First-principles data

Compound; Space group; System; Theory; Remark; Static dielectric constant ε0
K6B2As3P; P1, triclinic; -; GGA-PBEsol; -; 9.7
sodium iridium sulfide (NaIrS2); R-3m, rhombohedral; -; r²SCAN+D3(BJ)-ATM; -; 11.2
indium scandium aluminum oxide (In2ScAlO6); R-3, rhombohedral; -; GGA-PBEsol; -; 19.0
Cs2CaZn2Se3S; Cm, monoclinic; -; GGA-PBEsol; -; 10.5
CsTiO6I; P312, trigonal; -; GGA-PBEsol; -; 10.2
MgGa2Se4; P-42m; -; GGA-PBEsol; doubtful; 10.1
Cs2TeCl4I2; I4/mmm, tetragonal; at a pressure of 4.5 GPa; GGA-PBEsol; -; 9.6
ordered In0.2Al0.8Sb; I-4, tetragonal; constrained to the GaAl4Sb5 lattice; r²SCAN; -; 12.0
ZnC4H4Se3S; P1, triclinic; -; r²SCAN; -; 4.9
CuAl3As2Te2; P-4m2, tetragonal; -; GGA-PBEsol; doubtful; 11.8
LaSc2LuO6; P3m1; -; GGA-PBEsol; -; 24.7
CaGa2SiN4; I-42m, tetragonal; at a pressure of 12 GPa; GGA-PBEsol; -; 12.1
yttrium palladium oxide (Y2Pd2O5); P42/m, tetragonal; -; r²SCAN+D3(BJ)-ATM; -; 17.1
LaCuOTe; P4/nmm, tetragonal; constrained to the AcCuOTe lattice; r²SCAN+D3(BJ)-ATM; -; 23.7
hafnium zirconium sulfide (Hf2ZrS6); Cm, monoclinic; under uniaxial strain of -1% in the [100] direction; GGA-PBEsol; doubtful; 36.6
Sr6GeO8; Fm-3m, cubic; -; r²SCAN; -; 14.2
HgZn3SeS3; Pmm2, orthorhombic; -; GGA-PBEsol; doubtful; 11.8
SrSnSeO6; P312; on the lattice of SrSnTeO6; GGA-PBEsol; -; 12.1
CsNa2SbO4; I-42m, tetragonal; -; r²SCAN; -; 6.4
Cs4Br2IClF4; Amm2, orthorhombic; -; GGA-PBEsol; -; 9.9
barium cadmium tin oxide (BaCd3Sn2O8); Pm, monoclinic; -; GGA-PBEsol; doubtful; 16.1
ZnAl2GeN4; Pm; -; r²SCAN; -; 9.1
Cd2Zn4SeS5; P1; +3% uniaxial strain along [001], other dimensions held; r²SCAN; -; 9.5
thortveitite-type Y2Si2O7; -; (001) in-plane biaxial strain of +1%; r²SCAN; -; 8.8
BaSrAg4S4; C2/m; -; GGA-PBEsol; doubtful; 15.7
AgAlGeSeS3; P1, triclinic; -; r²SCAN; -; 8.4
InAl4PAs4; R3m, rhombohedral; under uniaxial strain of +1.5% in the [0001] direction; r²SCAN; -; 10.9
lead zinc sulfide (Pb4ZnS5); I4, tetragonal; -; GGA-PBEsol; doubtful; 68.8
strontium arsenide (Sr3As2); P-3m1, trigonal; -; LDA; doubtful; 17.7
ordered Al0.5Sc0.5N; C2/m, monoclinic; -; GGA-PBEsol; doubtful; 44.4
SrSiN2; I-42d, tetragonal; -; GGA-PBEsol; -; 14.9
ordered ZnS0.8Te0.2; I-4, tetragonal; -; r²SCAN; -; 9.2